Simulation summary

Cu4AlGaS6 (Cm), +1.2% biaxial strain in the (001) plane by PET-OMAD-S (machine-learned potential) => total energy per atom referenced to zero strain 2.385 meV/atom, mean in-plane stress σ<sub>∥</sub> (positive = tensile) 1.744 GPa